First-principles data

crystal & space group & functional & remark & formation energy referenced to the I4/mmm phases of Mn$_{2}$Ge and Mn$_{2}$Ga [meV per atom] \\
\hline
Mn$_{8}$Ga$_{3}$Ge & Amm2, orthorhombic & HISS & doubtful: it includes the strain energy of another functional's geometry & -21.17 \\